First-principles data

With DFT (r2SCAN), we obtain for Pt4AuCu (space group P4/mmm) a D_calc of 19.18 g/cc, an average nearest-neighbor distance of 2.703 Å, a length of lattice vector a of 2.772 Å, a c lattice constant of 11.73 Å and an average distance from the Pt site to its 12 nearest neighbors of 2.775 Å.